Simulation summary

Ca$_2$N (No. 166), neutral Va$_\text{N}$, supercell of 36 atoms | DFT-r2SCAN | average outward relaxation of the first-neighbor shell around the defect: 0.186 Å | greatest distance moved by any host atom: 0.190 Å
ordered In$_{0.625}$Ga$_{0.375}$P$_{0.375}$As$_{0.625}$ (No. 25), neutral Va$_\text{In}$ (next to 3 As and 1 P), supercell of 32 atoms | DFT-r2SCAN | average outward relaxation of the first-neighbor shell around the defect: -0.257 Å | greatest distance moved by any host atom: 0.303 Å
ZrSn$_3$S$_7$Se (No. 1), neutral Va$_\text{S}$ (site 6 of 7), supercell of 24 atoms | rVV10 | average outward relaxation of the first-neighbor shell around the defect: 0.034 Å | greatest distance moved by any host atom: 0.670 Å
Mg3ZrPt2 (Pmc21), neutral Mg vacancy (next to 8 Mg, 5 Pt and 2 Zr), 24-atom cell | DFT-r2SCAN | average outward relaxation of the first-neighbor shell around the defect: 0.000 Å | greatest distance moved by any host atom: 0.214 Å
Hf5In3 (Cmmm), neutral In vacancy (next to 10 Hf and 2 In), 32-atom cell | DFT-r2SCAN | average outward relaxation of the first-neighbor shell around the defect: -0.029 Å | greatest distance moved by any host atom: 0.180 Å
Pt$_9$Sn$_2$Bi (No. 123), neutral Bi$_\text{Pt}$ (site 4 of 4), supercell of 24 atoms | DFT-r2SCAN | average outward relaxation of the first-neighbor shell around the defect: 0.078 Å | greatest distance moved by any host atom: 0.288 Å
Ru$_3$Ir$_2$Cu$_2$Al$_3$ (No. 2), neutral Va$_\text{Ru}$ (14-fold site), supercell of 30 atoms | DFT-r2SCAN (remark: doubtful: the result may have an error that comes from the set-up or the analysis) | average outward relaxation of the first-neighbor shell around the defect: -0.031 Å
scheelite-type UGeO$_4$, neutral Ge$_\text{U}$, supercell of 24 atoms | DFT-PBEsol | average outward relaxation of the first-neighbor shell around the defect: 0.074 Å | greatest distance moved by any host atom: 0.158 Å
Rh$_5$In$_7$ (No. 107), neutral Va$_\text{In}$ (site 2 of 3), supercell of 36 atoms | DFT-r2SCAN | average outward relaxation of the first-neighbor shell around the defect: -0.055 Å | greatest distance moved by any host atom: 0.189 Å
Co$_2$PdNi (No. 119), neutral Va$_\text{Pd}$, supercell of 32 atoms | DFT-r2SCAN | average outward relaxation of the first-neighbor shell around the defect: -0.092 Å | greatest distance moved by any host atom: 0.164 Å
Sc$_2$C$_3$N$_6$ (No. 12), neutral Va$_\text{Sc}$, supercell of 33 atoms | DFT-r2SCAN | average outward relaxation of the first-neighbor shell around the defect: 0.212 Å | greatest distance moved by any host atom: 0.350 Å
Sc$_4$Ru$_2$NiGa (No. 166), neutral Sc$_\text{Ni}$, supercell of 32 atoms | DFT-r2SCAN | average outward relaxation of the first-neighbor shell around the defect: 0.124 Å | greatest distance moved by any host atom: 0.140 Å